Computed values

Q: What does HSE06@PBE give for LiTaO3 in Pnma?
A: The calculated Eg^dir is 4.333 eV.
Measurements on LiTaO3 (R3c) find a smallest direct gap of 4.9 eV (298 K).

Q: What does r2SCAN+D3(BJ) give for WMoS3Se in P3m1?
A: The calculated Eg^dir is 1.673 eV.